{"formula": "substitutional Mo at a top-layer Si site of the Si-terminated C54-TiSi2(111) surface", "case": "c > b > a cell setting", "xc": "RPBE on rescaled rev-vdW-DF2 geometries", "remark": "the same calculation in rev-vdW-DF2 missed its lab check on pure metals; the clean surface is partly reconstructed", "substitution energy (Mo taken from solid Mo, Si returned to solid Si) [eV]": 1.70, "segregation energy (from the like site 4.4 Å deep, negative if this site is favored) [eV]": 0.13}